Calculated properties

α-quartz silicon(IV) oxide, substitutional B impurity at the Si site next to Li in an interstitial position, charge -1, spin 1/2, about C1 symmetry, nucleus: Li with 3 O at 1.86 to 2.09 Å, 1 B at 2.42 Å and 1 Si at 2.60 Å, part of the defect, 2.6 Å from the atom with the most spin; PBEsol on HSE06 geometries (remark: this charge is never the stable one); ⁷Li Fermi contact coupling A_iso: 43.6 MHz; axial component b of the ⁷Li hyperfine tensor (A∥ = A_iso + 2b): 3.76 MHz; ⁷Li quadrupolar coupling constant C_Q: 0.14 MHz; Voronoi spin population of the atom: 0.177 electrons
antiferrodistortive strontium titanium trioxide, substitutional Ir impurity at the Ti site, charge +1, spin 1, about C1 symmetry, nucleus: Ir with 6 O at 1.88 to 1.98 Å, part of the defect and with the most spin; DD-PBE0 on HSE06 geometries (remark: transition-metal guests' couplings missed their lab check; some of the distortion may be the host's own; the orbital term is left out, and may be large; the isotropic part lacks core polarization); anisotropic ¹⁹³Ir hyperfine constant b (A∥ = a + 2b): 10.1 MHz
O3(ads) → O2(ads) + O(ads) on Ru(0001) at a CH2CHCHCH2 precoverage of 2.0 nm⁻², in-plane cell area 1.02 nm²; RPBE//rev-vdW-DF2 (remark: an adsorbed state may be short-lived; no saddle, as the path falls straight to the products; a reactant or product has no intact minimum; further bonds break past the saddle); ΔE from the separately adsorbed products to the top of the proposed path: 2.70 eV
gas-phase dissociation GaMe2Ph → GaMePh + CH3; CCSD(T)//ωB97X-D3(BJ) (remark: not checked against measurements); bond dissociation energy D_0: 3.31 eV
aqueous-phase reaction of HF plus H3O⁺ with the tin silicate model cluster SnF3–OSi(OH)3 that breaks the Sn–O bond, route starting with metal binding of the new group, in 1 M pre-associated etchant with 3 extra explicit solvent waters; ωB97M-V/SMD//B3LYP-D4 (remark: this method missed its lab check; the metal has fewer neighbors than in many solids, so may react far more easily than its film; the metal may hold too few waters; ωB97M-V's barriers on metals are below measured ones; forms with a further bridge, which can be much lower, were left out); Gibbs energy of activation at 25 °C taken as the largest increase from the reactants or any preceding minimum: 31.2 kJ/mol; log10 of the pseudo-first-order Eyring rate constant per bond in s⁻¹ at 25 °C and 1 mol/L preassociated etchant: 7.3
aqueous conversion of [FeI2(H2O)4]⁺ (octahedral, sextet) to [FeI2(H2O)3]⁺ (trigonal bipyramidal, sextet), balanced with H2O(l); PBE0-D3(BJ)/SMD//B3LYP-D4 with no outer waters (remark: not checked against measurements); ΔG°(25 °C): 11.7 kJ/mol
transition state of the gas-phase reaction Mo(MeCp)(CO)(NO) + Si(CH3)(OSiH3)3 → Mo(Si(OSiH3)3)(MeCp)(CH3)(CO)(NO), singlet path; second reactant: a molecular model of a methyl; surface modeled: a low-k organosilicate; ωB97X-D3(BJ); breaking silicon–carbon bond distance: 1.94 Å; Mayer bond order for the Si-C bond being cleaved: 0.87; length of the forming Mo–Si bond: 2.79 Å; Mayer bond order of the forming Mo-Si bond: 0.30; length of the forming Mo–C bond: 2.46 Å; Mayer bond order of the forming Mo-C bond: 0.37
amorphous In-Ga-O with In:Ga = 2:1, O atom (neighbours Ga at 1.94 Å (which has 5 O), Ga at 2.09 Å (5 O), In at 2.17 Å (6 O), In at 2.22 Å (5 O)), undefected host, quenched structure no. 1, broadening width 1 eV, energies corrected to reproduce the experimental peak in ZnO; r2SCAN with half a core hole (remark: not checked against measurements; a learned potential made the glass); O K-edge XANES peak height (absolute cross section, peak 1 of 3): 1.35 Mb; O K-edge XAS peak cross-section (peak 2 of 3): 0.82 Mb; maximum cross-section of the 3rd of 3 peaks in the O K-edge absorption spectrum: 0.98 Mb